a freestanding (-111)-oriented monoclinic Hf0.5Zr0.5O2 (P21/c) thin film with a thickness of 5 cation layers (Hf and Zr in alternate planes, with 4 × (O replaced by NH) on each face per 44 Å² cell) was studied in r²SCAN+rVV10 (remark: not checked against measurements), where its relative change in interlayer spacing from the bulk value for cation layers 1 and 2 (layer 1 at the surface, mean of the two faces) equals -0.6 % and its relative change in interlayer spacing from the bulk value for cation layers 2 and 3 (layer 1 at the surface, mean of the two faces) equals 0.3 %.